With r2SCAN meta-GGA, we obtain for the (101) CdTiNb2O8 surface (P2, No. 3) a surface energy of 1.5 J/m2.

With r2SCAN meta-GGA, we obtain for Rh4Ga3Si (R3, No. 146) a density of 9.78 g/cm³, an energy above competing phases of 52 meV/atom, a cohesive energy of 5.07 eV/atom and a states at Fermi level of 0.52 per eV per atom.

Calculations on Ti2TaO6 (P42/mnm, No. 136) with r2SCAN meta-GGA yield a volume of 11 Å³/atom.

Calculations on La2InO2 (I4/mmm, No. 139) with r2SCAN meta-GGA yield an energy of formation of -2.7 eV/atom.

Calculations on HgZn2SeS2 (Cmc21) with the study of doping limits (r2SCAN+rVV10, against HSE06's band edges) yield a n-type doping limit below the conduction-band bottom of 0.05 eV and a p-type doping limit above the valence-band top of -0.28 eV.

With r2SCAN meta-GGA, we obtain for Sc2MnFe3 (R-3m, No. 166) a volume of 15 Å³/atom.

Calculations on V3Si2O8 (Pc) with r2SCAN+U yield a volume of 10 Å³/atom.

With DD-r2SCANH with spin-orbit coupling, we obtain for ZnBeO2 (I-42d, No. 122) a calculated band gap of 6.0 eV.